Simulation summary

When the elementary step Ni(CH2CHCH2)2(ads) → Ni(CH2CHCH2)(CH2CHCH)(ads) + H(ads) on N(CH3)2-precovered (2.9 nm⁻²) δ-Ni2Si(100) with Ni termination, indexed in the b < a < c setting (surface cell area 1.05 nm²) is calculated with harmonic transition-state theory on RPBE//rev-vdW-DF2 (remark: the layer rearranges into a higher form than its reference, and a lower one may exist; may be too fast, as any rise to the separated fragments isn't counted), the log10 of the reaction probability per collision from the gas (300 °C, if the layer doesn't block it) is -21.2.

We ran LAK on r2SCAN geometries on an O atom (bonded to 2 In and 2 Zn; 3.47 Å from the defect) at an O vacancy (charge 0; the missing O was bonded to 3 Zn; nearest metals Zn at 1.5 Å, Zn at 1.7 Å, Zn at 1.7 Å, Zn at 2.9 Å and Zn at 3.2 Å) in amorphous In-Zn oxide (In:Zn = 1:2) (remark: such values missed their lab check; a learned potential made the glass; the sign means little, as η is near 1) and found that its quadrupole coupling C_Q of ¹⁷O is -2.78 MHz.

When the band of the symmetric N-C stretch of CH3 bonded to N (one mode per cell) at the reacting site after the step SiMe3(NMe2) → SiMe3* + NMe2* on bare (010) surface of β-Ga2O3 (cell area 1.4 nm²) is calculated with r2SCAN+rVV10 (remark: such values missed their lab check in r2SCAN+rVV10; the product may have lower forms), the harmonic wavenumber is 908 cm-1 and the harmonic wavenumber with D in place of H is 816 cm-1.

We ran r2SCAN+rVV10 on the etch step *Al + *NH2 + HBr(g) → *Al-Br + NH3(g) (HBr turning NH2 into NH3; once the site has reacted with 1 HBr) on AlN(10-10) with all outermost Al and N atoms singly capped by F and H respectively (0.93 nm² surface cell) (remark: the reference surface relaxed to a lower form; the saddle covers only a later part of the step; so low a frequency is only rough) and found that its lower bound on the transition state's imaginary frequency is 38 cm-1.

When a Cl atom (bonded to Ta; Cl-Ta 2.26 Å; one of 2 alike) of intact adsorbed TaCl5 on amorphous Al2O3 surface with F at an areal density of 7.2 atoms/nm² (at a coverage of 0.90/nm²) is calculated with PBEsol ΔSCF on r2SCAN+rVV10 geometries (remark: not checked against measurements; one small patch, and a learned potential made the glass; the surface is metastable, as it has a lower form; a bond of the surface opens), the core-level Cl 2p3/2 binding-energy shift (relative to Cl bonded to Ta in gaseous TaCl5, a mean over 5 such atoms) is -0.40 eV.

When an ordered monolayer of the carboxylic acid C12H24O3 (R-COOH → RCOO* + ½ H2, R = 11-hydroxyundecyl) on bare Pt(111) substrate (2-molecule cell, 4.28 molecules/nm²) is calculated with r2SCAN+rVV10 on rev-vdW-DF2 geometries (remark: not checked against measurements), the reaction energy per molecule (from the uncoated surface and the gas, negative if favourable) is -1.37 eV and the work function of the uncoated surface is 5.83 eV.

When the aqueous cleavage of the Ge-Ge bond of Ge(OH)-Ge at a corner of a ten-atom cage cut from germanium and capped with H, as on a (111) face (a cluster model of germanium) by water (3 further explicit waters, in pure water, associative path) is calculated with PBE0-D3(BJ)/SMD//B3LYP-D4 (remark: this method missed its lab check; no saddle was found, so a constrained structure stands in for it; in ωB97M-V/SMD it lies below a neighboring minimum, so is no barrier from that side), the Gibbs energy of the second transition state relative to the separated reactants (Ge-Ge breaks, 25 °C) is 136.3 kJ/mol.

When a Ga atom (bonded to 5 O at 1.85 to 2.24 Å) in amorphous InGaO_x (In/Ga = 2/1) (defect-free, melt-quenched sample 5) is calculated with LAK on r2SCAN geometries (remark: such values missed their lab check; a learned potential made the glass), the quadrupole coupling C_Q of ⁷¹Ga is 17.0 MHz.

When the gas-phase abstraction reaction of F atoms with AlH(CH3)2 to give AlH(CH2)(CH3) and HF is calculated with PW6B95-D3(BJ)//ωB97X-D3(BJ), the reaction enthalpy at 298 K is -149.6 kJ/mol.

When the band of the rock of CH3 bonded to Ge (mixed with the scissor of GeH2 bonded to C and Si; the lower in wavenumber of 2 such; one mode per cell) at the reacting site after the step GeH3CH3(g) → GeH2CH3* + H* (at the two atoms of one dimer (bare Si and bare Si)) on clean 2×1-reconstructed Si(001) surface (cell area 2.4 nm²) is calculated with r2SCAN+rVV10 (remark: the product may have lower forms), the share of the named motion in the band is 68 %.

We ran harmonic transition-state theory on r2SCAN+rVV10//rev-vdW-DF2 on AlH(CH3)2* → Al(CH3)2* + H* on Br-precovered, Al-terminated Al3Ti(110) (8.6 Br/nm²) (surface cell area 1.4 nm²) (remark: the same calculation in rev-vdW-DF2 missed its lab check on clean surfaces' barriers; the surface itself rearranges; the layer rearranges into a lower form than its reference; an adsorbed state may be short-lived; the layer has a lower arrangement that the search missed; counts from the reactant's rearranged layer; may include a further rebuilding of the surface; a lower path, on which other bonds change too, may exist) and found that its log10 of the forward rate constant in s⁻¹ (200 °C) is 8.3, its log10 of the forward rate constant in s⁻¹ (300 °C) is 9.1 and its log10 of the forward rate constant in s⁻¹ (400 °C) is 9.6.

We ran r2SCAN+rVV10 on lanthanum and phosphorus co-doped o-HfO2 (Pbcn), dopant contents 3.12% La and 3.12% P of cation sites (zero external stress, random alloy modelled by one Hf30LaPO64 SQS) and found that its mean Bader charge of La is 2.18 e, its mean Bader charge of Hf is 2.73 e, its mean Bader charge of P is 3.87 e and its mean Bader charge of O is -1.37 e.

We ran HSE06-D3(BJ)//r2SCAN+rVV10 on the etch step (*N)2Si(OH)2 + H2O(g) + H2O(g) → (*N)Si(OH)3 + *NH + H2O(g) (H2O breaking the Si-N back bond, with a second H2O as the proton's relay; once the site has reacted with 1 H2O) on amorphous Si3N4 with NH2 and NH surface densities of 4.3 and 4.3 nm⁻² (at the silicon atom that originally has 1.65 and 1.66 Å Si-O bonds and 1.74 and 1.74 Å Si-N bonds, losing the 1.74 Å bond, 1.16 nm² per cell) (remark: its edge-sharing tetrahedra may be unusually reactive; one patch of a glass that a learned potential made; one site of one small amorphous model; the surface is metastable, as it has a lower form) and found that its computed gap of the thin slab with its surface states (after the step, with any gaseous product gone) is 4.28 eV, its highest occupied level of the slab (after the step, with any gaseous product gone, relative to vacuum) is -5.19 eV and its lowest unoccupied level of the slab (after the step, with any gaseous product gone, relative to vacuum) is -0.91 eV.

We ran HSE06 ΔSCF on a Si atom (bonded to 1 O at 1.65 Å and 3 N at 1.72 to 1.76 Å; 3.0 Å from the defect's centre; 1.8 Å into the amorphous Si3N4 from the interface) at an N dangling bond (backed by two Si) with Se in place of the N (charge 0; 4.2 Å into the amorphous Si3N4 from the interface) in a stack of SiO2-on-Si3N4 structure (remark: atoms' shifts narrowly missed their lab check; one small model of the interface; the frozen core made Si's shifts 12% too large in test molecules) and found that its core-level Si 2p binding-energy shift (relative to the mean line inside the amorphous Si3N4 without the defect) is 0.37 eV.

We ran LAK on r2SCAN geometries on bulk InP (F-43m) in which 3.12% of the indium sites are occupied by calcium (impurity density 6.1×10²⁰ cm⁻³) (periodic impurity array (q = 0), undoped r2SCAN+rVV10 latt. params., w/o SOC) (remark: not checked against measurements) and found that its shift of the valence band edge on doping (aligned at the host's cores) is 0.029 eV, its spectral weight kept by the valence band edge is 96 %, its share of the valence band edge on Ca is 1.7 %, its shift of the conduction band edge on doping (aligned at the host's cores) is 0.077 eV, its spectral weight kept by the conduction band edge is 94 % and its share of the conduction band edge on Ca is 0.1 %.

We ran r2SCAN+rVV10 on a loss peak (mostly the O-H stretch of hydrogen-bonded OH bonded to Si) in the infrared difference spectrum (after less before, reacting groups only, field normal to the surface, 20 cm-1 line width) of the step O-HfCl3* + H2Se → O-HfCl2(SeH)* + HCl (earlier: HfCl4 binds at O-H and loses Cl as HCl) on α-cristobalite SiO2(101) with 4.9 single silanols per nm² (1.6 nm² cell) (remark: not checked against measurements; the product may have lower forms) and found that its infrared intensity lost (per cell, as that of one line of the same height) is 110 km/mol.

When Al at the coincidence interface of Cu(111) with two sheets of 2H-MoS2 (interfacial solute density of one atom per 1.04 nm², 19:12 surface cells in coincidence at 6.6°, MoS2 side strained by -0.2% and -0.2%) is calculated with rev-vdW-DF2 (remark: the same calculation in r2SCAN missed its lab check; an idealized interface, with no sites tried inside the MoS2; includes a transfer of charge that parted faces wouldn't have), the Rice-Wang change in the work of separation per solute atom (negative if embrittling) (solute on the MoS2 fracture surface) is 2.30 eV.

When a wurtzite-structured Ga0.67Sc0.33N(0001) thin film with zirconium (0001) top and bottom electrodes shorted together (single-domain film of 8 cation layers, zigzag-chain ordering of the minority cation, hcp Zr coherently strained to the film) is calculated with r2SCAN+rVV10 (remark: not checked against measurements), the mean out-of-plane polar cation-anion offset in the bulk is 0.58 Å.

We ran ωB97M-V//r2SCAN+rVV10 on the reaction Ti* + 2 GaCl3(g) → [2 Ga in Ti's place, with 2 Cl adsorbed]* + TiCl4(g) at a top Ti atom (originally bonded to 5 O) on bare anatase TiO2(101) (1.55 nm² surface cell) (remark: not checked against measurements) and found that its reaction energy of the conversion is -1.09 eV.

We ran optB88-vdW//rev-vdW-DF2 on the reaction Ti(N(CH3)2)4* → Ti(N(CH3)2)3* + N(CH3)2* on Si-terminated C54-TiSi2(111) precovered with 8.8 Si per nm² (surface cell area 1.82 nm²) (remark: the same calculation in rev-vdW-DF2 missed its lab check on clean surfaces' barriers; the barrier may be far too high, as the path may not begin at the reactant's lowest pose; the search may have missed a lower arrangement of the layer; the clean surface was searched harder than the layer; it binds differently on the clean surface; the clean surface's cell may differ in width) and found that its energy of the transition state less that on the clean surface, both relative to the gas is 0.29 eV.

We ran ωB97M-V//ωB97X-D3(BJ) on gaseous Sc(CH3NCH2)(N(CH3)2)2 and found that its ground-state spin multiplicity is 2.

We ran r²SCAN on an O atom (bonded to 4 Zn; to 3 Zn without the defect; 3.28 Å from the defect) at interstitial H (charge +1; as a hydroxyl; nearest metals Ga at 2.5 Å, Zn at 2.5 Å, Zn at 2.8 Å, Ga at 3.0 Å and Zn at 3.3 Å) in amorphous GaZnO_x (Ga/Zn = 1/2) (remark: not checked against measurements; a learned potential made the glass; includes a lasting rearrangement of the glass; without the cell's charged background, about 0.2 eV higher per unit of positive charge; with the core hole its sign may differ) and found that its initial-state O 1s binding-energy shift (relative to its element's mean in the defect-free film) is -0.35 eV and its initial-state O 1s binding-energy shift (relative to the same atom without the defect) is 0.34 eV.

When Ti diffusion along the coincidence interface of Ir(111) with O-terminated α-quartz SiO2(0001) (matched at 13:4 surface cells, rotated by 13.9°, SiO2 strained by -0.4% and -0.4%) is calculated with PBEsol (remark: the same calculation in r2SCAN missed its lab check; an idealized interface), the segregation energy from its most stable site in bulk Ir (negative if bound) is -2.51 eV.

We ran HSE06 on a regular Si-Si bond with added OH near the interface of SiO2 on Si0.75Ge0.25(001) strained to Si (1.6 Å into the Si0.75Ge0.25 from interface 1) (remark: one site in one model; a lower structure may be missing; not checked against measurements) and found that its passivation reaction energy (negative if exothermic) exchanging atoms with O2 molecules and H2 molecules (Fermi level at mid-gap of Si0.75Ge0.25) is -2.66 eV and its passivation reaction energy (negative if exothermic) from H2O, releasing 1/2 H2 (Fermi level at mid-gap of Si0.75Ge0.25) is -0.05 eV.